DFT results

[PBE0-D3(BJ)] the gas-phase reaction Ta(NEt)I3 → Ta(NEt)I2 + I: Ta-I distance to the leaving ligand in the reactant = 2.642 Å, total Wiberg-Mayer bond order to the leaving ligand = 1.03, relaxed force constant of the bond that breaks = 184 N/m, Bader charge on the leaving ligand in the reactant = -0.48 e, electronic dissociation energy to unrelaxed fragments = 389 kJ/mol